First-principles data

formula & space group & case & functional & remark & result & experiment \\
\hline
L21 MnCo2Sn & - & -1.5% uniaxial strain along [110] & DFT (PBEsol) & - & density of states within about 0.2 eV of the Fermi level 0.327 states/eV per atom; mean Fermi velocity 5.326 10⁵ m/s; spin polarisation near the Fermi level 82.88 %; largest spin moment on one atom 3.134 μB; energy relative to the unstrained cell 2.097 meV/atom; uniaxial stress, positive in tension -3.535 GPa & unstrained MnCo2Sn (L2_1, Fm-3m): ordered moment = 3.6 μB (for Mn) \\
MgYFe4 & F-43m & - & rVV10 & - & density of states within about 0.2 eV of the Fermi level 1.188 states/eV per atom; spin polarisation near the Fermi level -31.38 %; largest spin moment on one atom 2.004 μB & - \\
La2Sc3P4As & Imm2 & +0.8% biaxial strain in the (010) plane & HSE06 hybrid DFT & - & density of states within about 0.2 eV of the Fermi level 0.054 states/eV per atom; energy relative to the unstrained cell 1.853 meV/atom; mean in-plane stress, positive in tension 1.602 GPa & - \\
YNi2Si2 & I4/mmm & -2% biaxial strain in the (110) plane & HSE06 hybrid DFT & - & density of states within about 0.2 eV of the Fermi level 0.387 states/eV per atom; energy relative to the unstrained cell 9.350 meV/atom; mean in-plane stress, positive in tension -5.041 GPa & - \\
Fe7Pt & Im-3m & - & DFT-LDA & - & density of states within about 0.2 eV of the Fermi level 1.092 states/eV per atom; spin polarisation near the Fermi level 6.56 %; largest spin moment on one atom 2.347 μB & - \\
In3Sn & I4/mmm & - & HSE06 hybrid DFT & doubtful: it relaxed to a cell whose proportions differ from the given one's by over 8% & density of states within about 0.2 eV of the Fermi level 0.387 states/eV per atom; mean Fermi velocity 11.67 10⁵ m/s & - \\
rock-salt TaC & Fm-3m & -1.5% uniaxial strain along [111] & N12 & - & density of states within about 0.2 eV of the Fermi level 0.301 states/eV per atom; mean Fermi velocity 9.692 10⁵ m/s; energy relative to the unstrained cell 3.454 meV/atom; uniaxial stress, positive in tension -6.870 GPa & - \\
YNiInSi2 & I-4m2 & - & optB86b-vdW & - & density of states within about 0.2 eV of the Fermi level 0.430 states/eV per atom & - \\
TaN2F4 & P-1 & - & rVV10 & doubtful: the cell's symmetry or starting geometry may have kept it from a lower structure & density of states within about 0.2 eV of the Fermi level 0.684 states/eV per atom & - \\
HfIr2Ga & I4/mmm & - & r2SCAN meta-GGA & - & density of states within about 0.2 eV of the Fermi level 0.206 states/eV per atom; mean Fermi velocity 9.364 10⁵ m/s & - \\
CaZrPd2 & P4/mmm & - & r2SCAN meta-GGA & doubtful & density of states within about 0.2 eV of the Fermi level 0.610 states/eV per atom; mean Fermi velocity 4.630 10⁵ m/s & - \\
Zr3Cu3SiGe2 & P-62m & - & optPBE-vdW & - & density of states within about 0.2 eV of the Fermi level 0.595 states/eV per atom & - \\
Al5Ge & Cmmm & - & MS2 & - & density of states within about 0.2 eV of the Fermi level 0.403 states/eV per atom & - \\
TlGeP & P3m1 & - & HSE06 hybrid DFT & - & density of states within about 0.2 eV of the Fermi level 0.011 states/eV per atom; shear modulus (Hill average) 36.27 GPa; Young's modulus (Hill average) 90.35 GPa; elastic constant C11 110.1 GPa; elastic constant C12 33.23 GPa; elastic constant C13 28.34 GPa & - \\
MAX-phase V2CGe & - & - & r2SCAN meta-GGA & - & density of states within about 0.2 eV of the Fermi level 0.605 states/eV per atom & - \\
MgZr2Cu & P4mm & - & DFT (PBEsol) & - & density of states within about 0.2 eV of the Fermi level 0.688 states/eV per atom; mean Fermi velocity 3.524 10⁵ m/s; shear modulus (Hill average) 37.87 GPa; Young's modulus (Hill average) 97.69 GPa; elastic constant C11 121.4 GPa; elastic constant C12 37.44 GPa & - \\
Lu2RuNi3 & R-3m & -2.4% biaxial strain in the (10-10) plane & DFT (PBEsol) & - & density of states within about 0.2 eV of the Fermi level 0.909 states/eV per atom; energy relative to the unstrained cell 13.51 meV/atom; mean in-plane stress, positive in tension -6.470 GPa & - \\
VN2S6 & R3 & +0.75% biaxial strain in the (0001) plane & vdW-DF-cx & - & density of states within about 0.2 eV of the Fermi level 0.401 states/eV per atom & - \\
ZnPtSn & F-43m & - & HSE06 hybrid DFT & - & density of states within about 0.2 eV of the Fermi level 0.325 states/eV per atom; mean Fermi velocity 12.82 10⁵ m/s & - \\
TiAl2 & Cmcm & - & HSEsol & - & density of states within about 0.2 eV of the Fermi level 0.501 states/eV per atom & - \\
TiRhAg2 & I4/mmm & - & DFT-LDA & - & density of states within about 0.2 eV of the Fermi level 0.413 states/eV per atom; mean Fermi velocity 4.121 10⁵ m/s & - \\
Pd2In3 & P-3m1 & -0.8% biaxial strain in the (0001) plane & r2SCAN meta-GGA & - & density of states within about 0.2 eV of the Fermi level 0.272 states/eV per atom & - \\
Hf2Zn & I4/mmm & - & TPSS & - & density of states within about 0.2 eV of the Fermi level 0.731 states/eV per atom; mean Fermi velocity 3.933 10⁵ m/s & - \\
SrCu4In & F-43m & - & WC & - & density of states within about 0.2 eV of the Fermi level 0.442 states/eV per atom & - \\